- an extra Ni atom in amorphous Ta3N5, mean over cells' lowest sites: DD-PBE0 on r²SCAN geometries (remark: not checked against measurements; a learned potential made the glass) transition level above valence band (+3/+2) 0.66 eV, transition level above valence band (+2/+1) 1.41 eV
- transition state of the gas-phase protolysis Rh(hfac)(CO)2 + (CH3)2NNH2 → Rh(CH3N(CH3)NH)(CO)2 + Hhfac, singlet path, step 1 of 2; Hhfac: hexafluoroacetylacetone (enol), hfac: hexafluoroacetylacetonate: ωB97X-D3(BJ) Rh-O distance (bond that the reaction breaks) 2.51 Å, Rh-O Mayer bond order (bond that the reaction breaks) 0.21, H-N distance (bond that the reaction breaks) 1.02 Å, H-N Mayer bond order (bond that the reaction breaks) 0.92, Rh-N distance (bond that the reaction forms) 2.09 Å, Rh-N Mayer bond order (bond that the reaction forms) 0.59
- theta-aluminum oxide (C2/m, #12), defect pair of N substituting for O and N substituting for O, charge-state-specific ground-state geometry: DD-r²SCAN (remark: the pair may not be bound; not checked against measurements) lowest principal value of the elastic dipole (positive if it expands the crystal) (charge -2, Fermi level at the valence band top) 8.3 eV, middle principal value of the elastic dipole (positive if it expands the crystal) (charge -2, Fermi level at the valence band top) 10.7 eV, highest principal value of the elastic dipole (positive if it expands the crystal) (charge -2, Fermi level at the valence band top) 12.0 eV
- otherwise hydrogen-covered InN(0001) surface, reaction SiH2(g) + NH2* → NH(SiH3)* (insertion in a surface bond) at a surface In atom, 3/4 ML H, with an H-terminated In neighbour, 1.30 nm² supercell: r²SCAN+rVV10 (remark: the surface rearranged as it relaxed) zero-point correction to the activation barrier (from the adsorbed state) -0.24 eV
- single Hf adatom on the Ir(111) surface: RPBE (remark: the same calculation in r2SCAN+rVV10 missed its lab check on metal adatoms) adsorption energy from the free atom (negative if bound) -7.113 eV
- aqueous-phase Si–C bond cleavage by H2O in a Si(OH)3-CH3 cluster model of low-k organosilicate glass, no added explicit water, 1 mol L⁻¹ etchant, direct reaction path bypassing any adduct: DLPNO-CCSD(T)/CBS//B3LYP-D4 plus ωB97M-V/SMD solvation (remark: this method missed its lab check; the change with temperature is unreliable) log10 of the Eyring rate per bond in s⁻¹ (80 °C, in pure water) -20.6, log10 of the Eyring rate per bond in s⁻¹ (160 °C, in pure water) -15.4
- monoclinic HfO2 (P21/c), N on O's site next to Y on Hf's site, charge -1, spin 1/2, on the O site with 4 Hf at a mean 2.20 Å, about C1 symmetry, nucleus: O with 4 Hf at 2.12 to 2.30 Å, 2.6 Å from the atom with the most spin: DD-PBE0 on HSE06 geometries (remark: this charge is never the stable one) isotropic ¹⁷O hyperfine coupling a -12.8 MHz, axial ¹⁷O hyperfine coupling b (A∥ = a + 2b) -5.37 MHz, quadrupole coupling eQVzz/h of ¹⁷O -0.76 MHz, net spin on the atom (in its Voronoi cell) 0.030 electrons
- SiH2OCH3* → CH3O* + SiH2* on the Si-terminated HfSi(210) surface (b < c < a): rev-vdW-DF2 O-Si distance in the transition state (breaking bond) 2.53 Å, magnitude of the transition state's imaginary frequency (rigid slab) 179 cm-1, net Bader charge on the adsorbate in the transition state -0.88 e, zero-point correction to the forward barrier -0.08 eV
- elementary step CH3C* → CH2C* + H* on D0₂₃-type ZrAl3(110) with Al termination: optB88-vdW//rev-vdW-DF2 (remark: not checked against measurements) reaction energy (each species adsorbed separately) 0.00 eV
- gallium nitride, defect pair of Fe substituting for Ga and Be at an interstitial site, charge 0, Cs symmetry, local vibrational mode: the highest of 4 found about its light atoms: DFT-r2SCAN harmonic wavenumber 993 cm-1
- amorphous InGaZnO4 of low density (5.53 g/cm³), In atom (neighbours O at 2.07, 2.10, 2.27, 2.39 and 2.44 Å; nearest metal Zn at 3.14 Å; 2.1 Å from the defect) with the most spin in its sphere at an O vacancy with one H 2.1 Å away (charge 0; as H on metal; the missing O was bonded to 2 In and 1 Zn; the metals nearest to the vacant site are In at 2.1 Å, In at 2.1 Å, Zn at 2.4 Å, Zn at 3.6 Å and Zn at 3.6 Å): HSE06 on r²SCAN geometries (remark: not checked against measurements; a learned potential made the glass; the structure isn't a minimum in HSE06; it may ionize in a larger cell; this method's Ga and In couplings were 30 to 70% too small in two measured radicals; the isotropic part lacks core polarization; this form is never the stable one in HSE06) isotropic ¹¹⁵In hyperfine coupling 3503 MHz, principal ¹¹⁵In hyperfine value (smallest in size) 3436 MHz, principal ¹¹⁵In hyperfine value (middle in size) 3441 MHz, principal ¹¹⁵In hyperfine value (largest in size) 3633 MHz
- otherwise H-passivated Ge(111) surface, reaction Cl* + H* → HCl(g) (recombinative desorption) at two neighbouring top atoms (Ge-Cl and Sn-H), surface supercell of 1.25 nm²: RPBE//r²SCAN+rVV10 (remark: not checked against measurements) reaction energy (to the separated products) 1.21 eV
- amorphous multicomponent oxide with In, Ga and Zn cations in a mole ratio of 2:1:3, In atom (neighbours O at 2.07, 2.11, 2.12, 2.22 and 2.52 Å; nearest metal Zn at 3.02 Å; 3.57 Å from the defect) at an O vacancy (charge +2; the missing O was bonded to 3 In and 1 Zn; nearest metals In at 2.1 Å, In at 2.4 Å, In at 2.7 Å, Zn at 2.8 Å and Zn at 3.4 Å): LAK on r²SCAN geometries (remark: such values missed their lab check, which had only other elements; a learned potential made the glass; includes a lasting rearrangement of the glass) quadrupole coupling C_Q of ¹¹⁵In -226 MHz, field-gradient asymmetry η 0.62
- bare Co(0001) surface, C atom (bonded to 3 H and C) of intact adsorbed butanal, θ = 1.19 nm⁻²: RPBE ΔSCF on r²SCAN+rVV10 geometries (remark: not checked against measurements; the hole is probably overscreened in this small cell; a charge-transfer final state, so the main line may lie higher) core-level C 1s binding-energy shift (relative to C bonded to 3 H and C in gaseous butanal, after adding the adsorbate-free surface's work function) -0.50 eV
- OH-terminated amorphous SiO2 (4.1 OH nm⁻²), reaction O-H* + Zr(NMe2)4 → O-Zr(NMe2)3* + HNMe2 (first ligand exchange), simulation cell of area 1.45 nm²: r²SCAN+rVV10 (remark: one patch of a glass that a learned potential made; other bonds change too; the saddle covers only a later part of the step) H-N distance at the transition state (a bond that the reaction forms) 1.02 Å, Zr-O distance at the transition state (a bond that the reaction forms) 2.95 Å, O-H distance at the transition state (a bond that the reaction breaks) 2.41 Å, Zr-N distance at the transition state (a bond that the reaction breaks) 2.53 Å
- iridium monosilicide (Pnma, #62), vacancy-assisted Os migration, Ir-site species + V_Ir pair, cell setting b < a < c, chemical-potential range cut off by elemental precipitation or spontaneous vacancies, stability against other compounds not imposed: RPBE on r²SCAN geometries (remark: the same calculation in r2SCAN missed its lab check; an upper bound; diffusion in real samples may be far faster) activation energy of diffusion with equilibrium vacancies (Ir-rich) 4.33 eV, activation energy of diffusion with equilibrium vacancies (Si-rich) 3.01 eV
- amorphous LaAlO3, one Kr atom: PBE0-D3(BJ) on r²SCAN+rVV10 geometries (remark: not checked against measurements; a learned potential made the glass; in some cells the energy may include a settling of the glass, or counted from a lower form of the glass) solution energy at the lowest site (from the free gas, negative if bound, median over 5 cells) 0.95 eV
- magnesium oxide, defect pair of F substituting for O and F substituting for O, charge +1, spin 1/2, about D2h symmetry, nucleus: O with 6 Mg at 2.02 to 2.14 Å, 2.02 Å from the atom with the most spin, mean of 4 alike: DD-PBE0 on HSE06 geometries (remark: this charge is never the stable one; the sign means little, as η is near 1) quadrupole coupling eQVzz/h of ¹⁷O -0.27 MHz
- V_N defect in the interface region of SiO2 on GaN(1-100), 6.2 Å into the GaN from interface 1, total charge +1, reaction: the N vacancy + H2 → 2 H on its cations: r²SCAN + transition-state theory with a kT/h prefactor (remark: one path at one site in one model; not checked against measurements) log10 of the zero-point-corrected reverse rate per second (at 125 °C) -12.4, log10 of the zero-point-corrected reverse rate per second (at 400 °C) -1.8
- zinc-blende ZnS, S antisite on the Zn site, charge +1, Cs but nearly C2v symmetry, local vibrational mode: the 2nd highest of 3, an asymmetric S-S-S stretch: HSE06 at r²SCAN's lattice (remark: may lie within the host's longitudinal optical band) harmonic wavenumber (64-site cell, one k-point) 414 cm-1
- amorphous multicomponent oxide with In, Ga and Zn cations in a mole ratio of 1:1:4, O atom (bonded to 1 In and 3 Zn; 2.91 Å from the defect) at an O vacancy with one H 4.2 Å away (charge -1; as H on metal; the missing O was bonded to 4 Zn; the metals nearest to the vacant site are Zn at 1.5 Å, Zn at 1.7 Å, In at 2.1 Å, Zn at 2.7 Å and Zn at 3.3 Å): DFT-r2SCAN (remark: not checked against measurements; a learned potential made the glass; it may ionize in a larger cell; metals trap two of the electrons, and in HSE06 such forms are almost never as stable as charge +1; without the cell's charged background, about 0.2 eV higher per unit of positive charge; with the core hole its sign may differ) initial-state O 1s binding-energy shift (relative to its element's mean in the defect-free film) -0.03 eV, initial-state O 1s binding-energy shift (relative to the same atom without the defect) 0.09 eV
- Al vacancy close to the Si3N4/Al0.25Ga0.75N interface for the two polar orientations of Al0.25Ga0.75N, 1.4 Å into Al0.25Ga0.75N from interface 2, N-polarity (000-1) face of Al0.25Ga0.75N touching Si3N4, 4 bonds to N: DFT-HSE06 (remark: one site in one model; includes a wider rearrangement of the stack; this method missed its lab check) transition level above valence band of Al0.25Ga0.75N (+3/+1) 1.29 eV, transition level below conduction band of Al0.25Ga0.75N (+3/+1) 2.43 eV, transition level above valence band of amorphous Si3N4 (+3/+1) 0.81 eV, transition level below conduction band of amorphous Si3N4 (+3/+1) 3.63 eV, transition level above valence band of Al0.25Ga0.75N (+1/-1) 1.98 eV, transition level below conduction band of Al0.25Ga0.75N (+1/-1) 1.74 eV
- CH2CH2I on PF3/Mo(110) at a precoverage of 3.6 PF3/nm², A = 1.12 nm²: r²SCAN+rVV10//rev-vdW-DF2 (remark: the same calculation in rev-vdW-DF2 missed its lab check on clean surfaces) formation energy (against CH4(g), HI(g) and H2(g)) -0.25 eV
- hydroxyl-covered (0001) facet of hexagonal-phase La2O3 (10.0 OH/nm²), band of the O-H stretch of OH bonded to three La (3 modes per cell) at the reacting site before the step O-H* + HfCl4 → O-HfCl3* + HCl, simulation cell of 1.2 nm²: rev-vdW-DF2 (remark: one of several forms of this termination) mean length of the stretching bonds 0.971 Å
- niobium (Im-3m, #229), freestanding (110) thin film (t = 0.7 nm), 3 layers of atoms, upper face decorated with ordered nitrogen adatoms (6.4 nm⁻²), J ∥ [1-1-1], T = 300 K: PBEsol on rescaled r²SCAN geometries (remark: not checked against measurements) ballistic conductance per width 9.30 G₀/nm, ballistic conductance per cross-sectional area 1.03 ×10¹⁵ S/m², ratio to the bulk's ballistic conductance per area 0.539, ratio to the bulk's conductivity (at the same constant relaxation time) 0.359, ratio to the clean film's ballistic conductance (along the same crystal direction) 0.677
- perfect face-centred cubic Au, uniaxially strained normal to (111) at 0 K, clamped laterally, no shear deformation, smallest cell, slip suppressed by construction: DFT-r2SCAN (remark: not checked against measurements) ideal tensile strength (the highest normal stress) 12.9 GPa
- gaseous Ru(EtCp)Et(CO), name: carbonyl(ethyl)(ethylcyclopentadienyl)ruthenium: binary-encounter-Bethe (BEB) theory on G0W0 levels//ωB97X-D3(BJ) (remark: not checked against measurements) total electron-impact ionization cross section at 50 eV 32.7 Å², total electron-impact ionization cross section at 70 eV 34.4 Å², total electron-impact ionization cross section at 100 eV 33.4 Å², total electron-impact ionization cross section at 200 eV 26.6 Å², total electron-impact ionization cross section at 500 eV 15.6 Å², total electron-impact ionization cross section at 1000 eV 9.48 Å²
- perovskite-type CaTiO3 co-doped on the Ti sublattice with 1 In and 1 Ta per 8 formula units, stress-free P1 cell, most stable ordering found, pseudocubic frame with a ≤ b ≤ c: DFT (LDA) (remark: not checked against measurements; the cell is polar, so this may be a frozen ferroelectric's response; includes local shifts around the defects) ionic polarization from formal charges 6.1 μC/cm²
- amorphous multicomponent oxide with In, Ga and Zn cations in a mole ratio of 1:3:2, O atom (bonded to 1 Ga and 2 Zn; 3.04 Å from the defect) at an O vacancy with one H 3.9 Å away (charge -1; as H on metal; the missing O was bonded to 2 Ga and 1 Zn; the metals nearest to the vacant site are Zn at 1.2 Å, Ga at 1.8 Å, Ga at 2.2 Å, Zn at 3.1 Å and Zn at 3.6 Å): DFT-r2SCAN (remark: not checked against measurements; a learned potential made the glass; metals trap two of the electrons, and in HSE06 such forms are almost never as stable as charge +1; includes a lasting rearrangement of the glass; without the cell's charged background, about 0.2 eV higher per unit of positive charge; with the core hole its sign may differ) initial-state O 1s binding-energy shift (relative to its element's mean in the defect-free film) -0.70 eV, initial-state O 1s binding-energy shift (relative to the same atom without the defect) 0.01 eV
- V_O defect in the interface region of Al2O3 on GaN(0001), 2.9 Å into the amorphous Al2O3 from interface 2, the N face, (000-1), of GaN against Al2O3, total charge +1, reaction: H in the O vacancy → the vacancy + H on a nearby anion: DFT-HSE06 (remark: one path at one site in one model; the products have a lower arrangement; not checked against measurements) reverse barrier 0.53 eV, reaction energy (final less initial state) 1.80 eV
- NH2/NH-terminated β-Si3N4(0001) (6.0 NH2/nm², 6.0 NH/nm²), etch step (*N)2(*NH)SiH + H2O(g) → (*N)2SiH(OH)···*NH2 (H2O adding across the Si-N back bond (to *NH)), in-plane cell area of 1.50 nm²: transition-state theory on rev-vdW-DF2//r²SCAN+rVV10 (remark: r2SCAN+rVV10 missed its lab check on barriers) log10 of the rate constant of crossing the barrier in s⁻¹ (from the adsorbed state, 25 °C) -13.6, log10 of the rate constant of crossing the barrier in s⁻¹ (from the adsorbed state, 250 °C) -2.4
- excess fluorine atom in a-Ru72B28, averaged over structural models, ZPE neglected: DFT-r2SCAN (remark: not checked against measurements; for H in metallic glasses such barriers are mostly above the measured ones; a learned potential made the glass) activation energy of permeation (per atom, from F2 gas) 1.45 eV